Calculated properties

crystal, system, functional, Ni-C distance to the leaving ligand in the reactant [Å], total Wiberg-Mayer bond order to the leaving ligand, relaxed force constant of the bond that breaks [N/m], Bader charge on the leaving ligand in the reactant [e], electronic dissociation energy to unrelaxed fragments [kJ/mol]
gas-phase reaction Ni(CO)3(CNMe) → Ni(CO)2(CNMe) + CO, CNMe: methyl isocyanide, PBE0-D3(BJ), 1.793, 0.63, 235, -0.17, 170